Simulation summary

Compound; Case; Theory; Mean phosphorus–silicon neighbour distance (3 neighbours), defect's P nearest to Si, 64-site cell, single-k-point sampling [angstrom]; Mean phosphorus–germanium neighbour distance (3 neighbours), defect's P nearest to Ge, 64-site cell, single-k-point sampling [angstrom]; Total spin moment m_spin [μB]
zincblende SiGe; defect pair of a phosphorus dopant on a germanium site and a phosphorus dopant on a silicon site, ordered alloy, charge state +1, C_3v symmetry; r2SCAN; 2.311; 2.384; 1